1. short-circuited V(110)/ZrO2(001)/V(110) capacitor with a polar Pca2_1 film, single-domain ferroelectric 8 cation planes thick, misfit taken up by straining bcc V, abrupt interfaces, taking P = 0 for cubic fluorite: PBEsol with a finer k-mesh on r2SCAN+rVV10 geometries (remark: the same calculation in r2SCAN+rVV10 missed its lab check; a band edge is near the Fermi level in r2SCAN+rVV10, so carriers may spill into the film; includes any change in the interface's bonding) change in the electron barrier on polarization switching (pointing away from the electrode minus toward it) 0.51 eV
2. the reaction P2* → 2 P* on Si-terminated tetragonal MoSi2(112): harmonic transition-state theory on rev-vdW-DF2 (remark: this method missed its lab check on barriers; the surface itself rearranges) log10 of the forward rate constant in s⁻¹ (200 °C) 9.0, log10 of the forward rate constant in s⁻¹ (300 °C) 9.7, log10 of the forward rate constant in s⁻¹ (400 °C) 10.1, log10 of the backward rate constant in s⁻¹ (300 °C, per site at unit coverages) 7.8
3. monoclinic hafnium(IV) oxide [P2_1/c, #14], Hf interstitial (Hf_i), charge +3, spin 1/2, about C1 symmetry, nucleus: O with 4 Hf at 2.03 to 2.29 Å, 4.29 Å from the atom with the most spin: r2SCAN on HSE06 geometries quadrupole coupling eQVzz/h of ¹⁷O 1.17 MHz, net spin on the atom (in its Voronoi cell) 0.026 electrons
4. amorphous SiO2 film surface with an areal OH density of 4.1/nm², reaction Mo(CO)6 → Mo(CO)5* + CO at a full inhibitor layer of pivalic acid (bound by tBuCOOH + OH* → C5H9O2* + H2O; 2.8 per nm²), less one molecule per cell,, simulation cell cross-section 1.45 nm²: rev-vdW-DF2//r2SCAN+rVV10 (remark: not checked against measurements; one patch of a glass that a learned potential made; the slab has a lower form) transition-state energy (relative to the separated reactants) 0.85 eV, activation barrier (from the adsorbed state) 1.42 eV, shift of the transition-state energy by the inhibitor (inhibited less uninhibited surface, each at its best site) 0.33 eV, reaction energy (from the separated reactants to the adsorbed products) 0.47 eV, reaction energy (from the separated reactants to the separated products) 0.70 eV
5. p(2×2)-reconstructed clean Si(100) with buckled dimers, one impact of a neutral 50 eV Ar atom, at normal incidence, aiming point 0.1 Å from the highest Si atom, line of incidence 0.10 Å from surface Si and 1.82 Å from Si at a depth of 1.4 Å, substrate at 0 K: r2SCAN meta-GGA (remark: not checked against measurements; a longer run might end differently; one trajectory, not a mean) lasting energy change (of the relaxed slab and whatever left it, at rest, over the untouched slab and the free projectile) 5.28 eV
6. the gas-phase dissociative ionization e⁻ + WO2(OMe)2 → WO(OMe)2⁺ + O + 2 e⁻: B2GP-PLYP-D3(BJ)//ωB97X-D3(BJ) (remark: not checked against measurements) thermochemical threshold energy at 0 K 14.21 eV
7. a free neutral F atom, lowest spin-unrestricted state found: scalar-relativistic r2SCAN net number of unpaired spins 1, highest occupied orbital energy -10.77 eV
8. Si27C18O45H54 supercell representing low-k OSG (SiCOH) with 2 terminal methyls per 3 Si, one HF molecule, static structure, most stable location in one simulation box, center-to-nearest-atom distance in undisturbed glass: 2.61 Å, shortest contact: H···O 1.69 Å: r2SCAN+rVV10 (remark: the glass is a bond-switching model) harmonic wavenumber of the guest with the glass held still (highest mode) 3480 cm-1, harmonic wavenumber of the guest with the glass held still (2nd highest mode) 810 cm-1, harmonic wavenumber of the guest with the glass held still (3rd highest mode) 660 cm-1, harmonic wavenumber of the guest with the glass held still (4th highest mode) 180 cm-1, harmonic wavenumber of the guest with the glass held still (5th highest mode) 80 cm-1, harmonic wavenumber of the guest with the glass held still (6th highest mode) 60 cm-1